| Crystal | Case | Method | Mean N–Si distance over 3 neighbors of the defect N atom in a 64-site cell with one k-point [angstrom] |
|---|---|---|---|
| Si | gold–nitrogen complex (Au_Si–N_Si), Cs geometry, charge q = +1 | HSE06 at r2SCAN's lattice | 1.856 |